First-principles data

PBE run on Co2NiAl3 (P-3m1), neutral Co-on-Al antisite (next to 6 Co and 2 Ni), 36-atom cell, from the pure elements finished: defect formation energy = 1.65 eV